We ran RPBE on RhSi in No. 198 (B20 structure, (001)[110] slip system sheared, remaining stresses relaxed) and found that its shear stress based on instantaneous area at a shear strain γ of 1.4% is 1.27 GPa, its shear stress based on instantaneous area at a shear strain γ of 3.5% is 3.16 GPa, its shear stress based on instantaneous area at a shear strain γ of 7% is 6.16 GPa, its shear stress based on instantaneous area at a shear strain γ of 10.5% is 8.85 GPa, its shear stress based on instantaneous area at a shear strain γ of 14% is 11.1 GPa and its shear stress based on instantaneous area at a shear strain γ of 17.5% is 12.8 GPa. When an O vacancy near the interface of orthorhombic Hf0.5Zr0.5O2(100) on amorphous SiO2 (1.9 Å into the amorphous SiO2 from interface 1) is calculated with hybrid DFT (HSE06) (remark: one site in one model; the defect moves or rebonds away from this site; a nearby site is lower; a lower state of another sort isn't counted; this method missed its lab check), the thermodynamic transition level (+2/0) with respect to the valence band maximum of orthorhombic Hf0.5Zr0.5O2 is 2.43 eV. When a pair made of Si-site P and H in an interstitial position in zircon (O4SiZr) (charge -1, spin 1/2, about C1 symmetry, nucleus: O with 1 Si at 1.61 Å and 2 Zr at 2.19 to 2.20 Å, 2.2 Å from the atom with the most spin) is calculated with r²SCAN on HSE06 geometries (remark: this charge is never the stable one), the ∫(ρ↑ − ρ↓) dV over the atom's Voronoi cell is 0.033 electrons. We ran RPBE on rescaled r²SCAN geometries on P in an interstitial position in NTa in No. 189 (preferred site, P chemical potential from P2(g)) (remark: not checked against measurements; the small cell strains the interstitial, raising its energy) and found that its dissolution energy neglecting zero-point vibrations is 3.84 eV and its dissolution energy with r2SCAN zero-point correction is 3.91 eV. We ran rev-vdW-DF2 on an ordered monolayer of the thiol C4H10S (R-SH → RS* + H*, R = butyl, H* on a surface anion) on clean (100) facet of MgO (3.79 molecules/nm², 1 per cell) (remark: this kind of calculation missed its lab check; such changes were mostly too negative; protons moved, so the layer isn't quite the equation's product) and found that its work function shift ΔΦ on coating (vacuum-level step, excluding band bending) is -1.03 eV. We ran HSE06 ΔSCF on r²SCAN geometries on a pair made of O-site S and Hf-site Y in monoclinic HfO2 (charge -1, on the O site with 3 Hf at 2.04 to 2.14 Å, atom: Hf with 6 O at 2.05 to 2.28 Å and 1 S at 2.38 Å, 2.4 Å from the defect) (remark: such values missed their lab check, which had only other elements; the frozen core may make Hf's shifts 10 to 20% too large) and found that its E_B(Hf 4f) − E_B(Hf 4f, perfect crystal) is -0.48 eV. We ran r²SCAN+rVV10 on rev-vdW-DF2 geometries on an ordered monolayer of the thiol C6HF5S (R-SH → RS* + ½ H2, R = pentafluorophenyl) on bare Cu(100) surface (remark: this kind of calculation missed its lab check; without the metal adatoms that real thiolates bind) and found that its packing density with the lowest energy per molecule among 2.63, 3.16 and 3.94 is 3.94 molecules/nm². We ran r²SCAN ΔSCF on a Zn atom (neighbours O at 1.92, 1.95, 2.02 and 2.11 Å; nearest metal Ga at 2.83 Å; 3.29 Å from the defect) at an O vacancy (charge +2; the missing O was bonded to 3 Ga; nearest metals Ga at 1.8 Å, Ga at 1.8 Å, Ga at 2.3 Å, Zn at 3.3 Å and Zn at 3.4 Å) in amorphous Ga-Zn-O with Ga:Zn = 1:1 (remark: not checked against measurements; a learned potential made the glass; includes a lasting rearrangement of the glass; without the cell's charged background, about 0.2 eV higher per unit of positive charge) and found that its XPS chemical shift ΔE_b of the Zn 2p level relative to its mean in the defect-free film is 0.49 eV. We ran DFT (r2SCAN) on an O vacancy with added OH near the interface of Si4O5N2 on Si(001) (0.3 Å into the amorphous Si4O5N2 from interface 1) (remark: one site in one model; a lower structure may be missing; its depth differs with its charge; not checked against measurements) and found that its binding energy (positive if bound) relative to a free OH radical, charge 0 before and after is 3.58 eV, its E_b (positive = bound) vs. free OH radical, E_F = E_VBM of Si is 3.58 eV, its energy released on binding a free OH radical, Fermi level at the middle of the Si band gap is 3.58 eV and its binding energy relative to an isolated OH radical (positive if bound), E_F at the Si conduction-band minimum is 3.67 eV. When the gas-phase dissociative ionization e⁻ + Pd(OH)(dmap) → Pd(OH) + dmap⁺ (rearranged) + 2 e⁻ (dmap: 1-dimethylamino-2-propoxo) is calculated with PBE0-D3(BJ)//ωB97X-D3(BJ) (remark: not checked against measurements), the 0 K thermochemical threshold energy is 7.40 eV. When a pair made of Al-site Ga and O-site N in alpha-Al2O3 in No. 167 (ground-state structure at each charge state q) is calculated with DD-r²SCAN (remark: the supercell may bias an open shell's anisotropy; not checked against measurements), the lowest principal value of the force dipole tensor at defect charge q = 0 (positive when it dilates the crystal) is 4.6 eV, the intermediate eigenvalue of the elastic dipole tensor in charge state 0 (positive for lattice expansion) is 10.4 eV and the highest principal component of the elastic dipole tensor, P_max (charge state 0, positive for expansion of the host) is 11.2 eV. When a regular As–As bond carrying 2 additional F atoms, near the Al2O3/As-terminated In0.5Ga0.5As(001) interface (in In0.5Ga0.5As, 1.2 Å from the lower As-terminated In0.5Ga0.5As(001)/Al2O3 interface (no. 2)) is calculated with TASK (remark: one site in one model; the passivant doesn't stay bonded at the defect; includes a wider rearrangement of the stack; the same calculation in HSE06 missed its lab check), the energy of the -1/-2 transition level relative to the valence-band edge of In0.5Ga0.5As is 0.19 eV. When an O atom (bonded to 1 In and 3 Zn; 2.81 Å from the defect) at an O vacancy (charge 0; the missing O was bonded to 2 In and 2 Zn; nearest metals In at 1.5 Å, Zn at 2.0 Å, In at 2.5 Å, Zn at 2.5 Å and Zn at 3.3 Å) in amorphous In-Zn oxide (In:Zn = 1:5) is calculated with DFT (r2SCAN) (remark: not checked against measurements; a learned potential made the glass; includes a lasting rearrangement of the glass; with the core hole its sign may differ), the initial-state O 1s binding energy relative to the average for oxygen in the defect-free film is -0.14 eV and the O 1s binding energy shift in the initial-state approximation, relative to the same atom without the defect is 0.29 eV. We ran r²SCAN-D4//ωB97X-D3(BJ) on the gas-phase dissociative ionization e⁻ + SeMe(SMe) → SeMe + SMe⁺ (rearranged) + 2 e⁻ (remark: not checked against measurements) and found that its 0 K thermochemical threshold energy is 10.33 eV. We ran transition-state theory on r²SCAN+rVV10 on the reaction O-SiCl3* + H2O2 → O-SiCl2(OOH)* + HCl (co-reactant's ligand exchange; following O-H* + SiCl4 → O-SiCl3* + HCl; the grafted Si is bonded to one O of the surface) on α-cristobalite SiO2(101) surface with 4.9 single silanol groups/nm² (calculated in a cell of 1.63 square nanometers) (remark: this method missed its lab check on barriers) and found that its common logarithm of the rate coefficient in s⁻¹ for reaction from the adsorbed state at T = 300 °C is 4.0 and its common logarithm of the rate coefficient in s⁻¹ for reaction from the adsorbed state at T = 400 °C is 5.0. When bare GaAs(110) following fluorine adsorption, 8.9 × 10¹⁴ cm⁻² F added (simulation cell with a 1.35 nm² cross-section parallel to the surface) is calculated with r²SCAN+rVV10 (remark: a rebuilt layer, which a real surface needn't reach; this method missed its lab check on level shifts), the vacuum level offset between the modified and unmodified surfaces (modified minus unmodified), referenced to the bulk-like region of the slab is 1.29 eV. When the reaction Ca-O + H2 → Ca-H + H-O of one molecule with one Ca-O bond in amorphous CaMgSi2O6 (at one 2.47 Å bond picked as typical, with the attacked Ca bonded to 5 O, and the leaving O to 1 Si, 2 Mg and 1 Ca at angles of 92°, 97° and 117° to the bond) is calculated with PBE0-D3(BJ) on r²SCAN+rVV10 geometries (remark: the same calculation in r2SCAN+rVV10 missed its lab check on reaction energies; a learned potential made the glass; other bonds change too; the search is unsure in glasses with a metal; includes a lasting rearrangement of the glass), the overall reaction energy from the free gas molecule and guest-free glass to the product (negative if downhill) is 2.09 eV. We ran DFT (r2SCAN) on V migration by the vacancy mechanism in ZrSi2 in Cmcm (on Zr's site, paired with a vacancy of Zr, axes c < a < b) and found that its Bader charge on V at the saddle point is 0.85 e, its local magnetic moment on V in the transition state is 0 Bohr magnetons, its relaxation volume at the saddle point is -2.4 Å3 and its shortest V–Si separation in the transition-state geometry is 2.30 Å. When the etch step *OH + *OH → *O + H2O(g) (H2O forming from OH and a neighbouring OH; once the site has reacted with 2 HBr) on bare bixbyite Y2O3(111) (1.94 nm² cell) is calculated with transition-state theory on rev-vdW-DF2//r²SCAN+rVV10 (remark: not checked against measurements; the initial surface may have a lower form; the products lie above the transition state; the saddle may be that of another motion), the base-10 logarithm of the rate constant k (s⁻¹) for crossing the activation barrier at 25 °C is -21.9, the base-10 logarithm of the rate constant k (s⁻¹) for crossing the activation barrier at 250 °C is -6.7 and the base-10 logarithm of the rate constant k (s⁻¹) for crossing the activation barrier at 600 °C is 1.3. When the SnS-type monolayer SiGeS2 with Si and S in the upper half and Ge and S in the lower half (off-centring reoriented along the zigzag axis, fixed polar-form cell) is calculated with DFT (r2SCAN) (remark: not checked against measurements; the gap closes away from the polar form, so it's sensitive to the k-mesh), the E − E_polar is 1284.99 meV per 4-atom cell. We ran DFT-PBEsol on a single Cr adatom on Rh(100) (remark: the same calculation in r2SCAN+rVV10 missed its lab check on metal adatoms; functionals disagree on its spin) and found that its E_ads (vs. isolated atom, negative = bound) is -4.146 eV. We ran HSE06 ΔSCF on r²SCAN+rVV10 geometries on a C atom (bonded to H, C and N; one of 2 alike) of intact adsorbed 1,3-dimethylimidazol-2-ylidene on surface-hydroxylated m-ZrO2(-111) (4.5 OH_br/nm²) (coverage 0.75 × 10¹⁴ cm⁻²) (remark: its lab check passed, but had no case like this; a bond of the surface opens) and found that its E_B(C 1s) (adsorbate-free surface E_vac = 0, calibrated to one experimental line) is 290.95 eV. When the band of the Ga-O stretch of OH bonded to Ga (the higher in wavenumber of 2 such; one mode per cell) at the reacting site before the step O-H* + O-ZnEt* → (O)2Zn* + C2H6 (earlier: ZnEt2 binds at O-H and loses Et as C2H6) on amorphous InGaZnO4 with 6.9 OH per nm² (1.2 nm² cell) is calculated with rev-vdW-DF2 (remark: such values missed their lab check in r2SCAN+rVV10; one small patch, and a learned potential made the glass), the ω_harm is 644 cm-1. When a pair made of an Au substitutional and a B substitutional in Si (spin magnetic moments of 1 and 2 μB in charge states +1 and 0, respectively) is calculated with DFT (r2SCAN) (remark: the spin is unsure; such values missed their lab check), the luminescence band width at 0 K for capture of a hole by the defect with charge 0 is 0.05 eV.